Ti2VPt in Fm-3m by DFT (r2SCAN) (remark: without LO-TO splitting) => highest optical phonon frequency at Γ 249 cm^-1
KLaTi2O6 in Amm2, -1% (001) biaxial strain by DFT (PBEsol) => volume 11.6 Å³ per atom
SnSi2O6 in C2/c, -1% biaxial strain in the (100) plane by DFT (PBEsol) => distance from O to its farthest first-shell neighbor 1.679 Å, strain perpendicular to the (100) plane 0.670 %
Hf2GeSiO8 in C2/m by PET-MAD-S 1.6 (machine-learned potential) (remark: without LO-TO splitting) => highest optical phonon frequency at Γ 857 cm^-1